Simulation summary

- Al2Pd4TiHf in P-6m2: r2SCAN meta-GGA (remark: metallic, and in good metals electrons carry most of the heat) electronic thermal conductivity by Wiedemann Franz at 300 K 24 W/(m K), bulk over shear modulus 3.31, longitudinal sound speed 5.06 km/s, transverse sound speed 2.35 km/s, mean sound speed 2.64 km/s, Debye temperature 310 K, minimum lattice thermal conductivity 0.84 W/(m K)
- Rh4FeSi2 in R-3m: r2SCAN meta-GGA (remark: metallic, and in good metals electrons carry most of the heat) electronic thermal conductivity by Wiedemann Franz at 300 K (PBEsol) 73 W/(m K), bulk over shear modulus 2.39, longitudinal sound speed 6.23 km/s, transverse sound speed 3.23 km/s, mean sound speed 3.61 km/s, Debye temperature 450 K, minimum lattice thermal conductivity 1.2 W/(m K)
- Pt5ZrSb in P4/mmm: r2SCAN meta-GGA (remark: metallic, and in good metals electrons carry most of the heat) electronic thermal conductivity by Wiedemann Franz at 300 K 17 W/(m K), bulk over shear modulus 3.59, longitudinal sound speed 4.07 km/s, transverse sound speed 1.83 km/s, mean sound speed 2.07 km/s, Debye temperature 236 K, minimum lattice thermal conductivity 0.63 W/(m K)
- GaZnEr in P63mc: r2SCAN meta-GGA (remark: metallic, and in good metals electrons carry most of the heat) electronic thermal conductivity by Wiedemann Franz at 300 K 43 W/(m K), bulk over shear modulus 1.25, longitudinal sound speed 4.49 km/s, transverse sound speed 2.79 km/s, mean sound speed 3.08 km/s, Debye temperature 342 K, minimum lattice thermal conductivity 0.78 W/(m K)
- AgPt5Si in P4/mmm: r2SCAN meta-GGA (remark: metallic, and in good metals electrons carry most of the heat) electronic thermal conductivity by Wiedemann Franz at 300 K 55 W/(m K), bulk over shear modulus 3.54, longitudinal sound speed 4.22 km/s, transverse sound speed 1.91 km/s, mean sound speed 2.15 km/s, Debye temperature 257 K, minimum lattice thermal conductivity 0.72 W/(m K)
- perovskite strontium ferrate(IV): r2SCAN+U (remark: metallic, and in good metals electrons carry most of the heat) electronic thermal conductivity by Wiedemann Franz at 300 K (PBEsol) 35 W/(m K), bulk over shear modulus 1.61, longitudinal sound speed 7.35 km/s, transverse sound speed 4.29 km/s, mean sound speed 4.76 km/s, Debye temperature 629 K, minimum lattice thermal conductivity 1.7 W/(m K)
- Ta3AlB8 in P6/mmm: r2SCAN meta-GGA (remark: metallic, and in good metals electrons carry most of the heat) electronic thermal conductivity by Wiedemann Franz at 300 K 47 W/(m K), bulk over shear modulus 1.60, longitudinal sound speed 6.94 km/s, transverse sound speed 4.05 km/s, mean sound speed 4.49 km/s, Debye temperature 643 K, minimum lattice thermal conductivity 1.9 W/(m K)
- Ir2RhMg in Imm2: r2SCAN meta-GGA (remark: metallic, and in good metals electrons carry most of the heat) electronic thermal conductivity by Wiedemann Franz at 300 K 66 W/(m K), bulk over shear modulus 2.07, longitudinal sound speed 5.26 km/s, transverse sound speed 2.85 km/s, mean sound speed 3.18 km/s, Debye temperature 390 K, minimum lattice thermal conductivity 1.0 W/(m K)
- PdNiSi in P-62m: r2SCAN meta-GGA (remark: metallic, and in good metals electrons carry most of the heat) electronic thermal conductivity by Wiedemann Franz at 300 K 40 W/(m K), bulk over shear modulus 2.91, longitudinal sound speed 5.90 km/s, transverse sound speed 2.87 km/s, mean sound speed 3.22 km/s, Debye temperature 414 K, minimum lattice thermal conductivity 1.2 W/(m K)
- Ir4Fe3 in I4/mmm: r2SCAN meta-GGA (remark: metallic, and in good metals electrons carry most of the heat) electronic thermal conductivity by Wiedemann Franz at 300 K (PBEsol) 28 W/(m K), bulk over shear modulus 2.24, longitudinal sound speed 4.95 km/s, transverse sound speed 2.62 km/s, mean sound speed 2.93 km/s, Debye temperature 367 K, minimum lattice thermal conductivity 1.0 W/(m K)
- InIrLi2 in F-43m: r2SCAN meta-GGA (remark: metallic, and in good metals electrons carry most of the heat) electronic thermal conductivity by Wiedemann Franz at 300 K 95 W/(m K), bulk over shear modulus 3.05, longitudinal sound speed 3.88 km/s, transverse sound speed 1.85 km/s, mean sound speed 2.08 km/s, Debye temperature 249 K, minimum lattice thermal conductivity 0.68 W/(m K)
- Al3AuY in I4mm: r2SCAN meta-GGA (remark: metallic, and in good metals electrons carry most of the heat) electronic thermal conductivity by Wiedemann Franz at 300 K 42 W/(m K), bulk over shear modulus 2.24, longitudinal sound speed 5.01 km/s, transverse sound speed 2.65 km/s, mean sound speed 2.96 km/s, Debye temperature 328 K, minimum lattice thermal conductivity 0.79 W/(m K)
- AlCu3Ca2Ge4 in P-4m2: r2SCAN meta-GGA (remark: metallic, and in good metals electrons carry most of the heat) electronic thermal conductivity by Wiedemann Franz at 300 K 56 W/(m K), bulk over shear modulus 1.82, longitudinal sound speed 5.17 km/s, transverse sound speed 2.91 km/s, mean sound speed 3.24 km/s, Debye temperature 370 K, minimum lattice thermal conductivity 0.90 W/(m K)
- Ni2ErP2 in I4/mmm: r2SCAN meta-GGA (remark: metallic, and in good metals electrons carry most of the heat) electronic thermal conductivity by Wiedemann Franz at 300 K 42 W/(m K), bulk over shear modulus 1.77, longitudinal sound speed 5.83 km/s, transverse sound speed 3.31 km/s, mean sound speed 3.67 km/s, Debye temperature 458 K, minimum lattice thermal conductivity 1.2 W/(m K)
- orthorhombic FeMnP in Pnma: r2SCAN meta-GGA (remark: metallic, and in good metals electrons carry most of the heat) electronic thermal conductivity by Wiedemann Franz at 300 K (PBEsol) 8.5 W/(m K), bulk over shear modulus 1.73, longitudinal sound speed 7.02 km/s, transverse sound speed 4.01 km/s, mean sound speed 4.46 km/s, Debye temperature 586 K, minimum lattice thermal conductivity 1.6 W/(m K)
- SnZr3 in Pm-3m: r2SCAN meta-GGA (remark: metallic, and in good metals electrons carry most of the heat) electronic thermal conductivity by Wiedemann Franz at 300 K 12 W/(m K), bulk over shear modulus 2.55, longitudinal sound speed 4.68 km/s, transverse sound speed 2.37 km/s, mean sound speed 2.66 km/s, Debye temperature 282 K, minimum lattice thermal conductivity 0.66 W/(m K)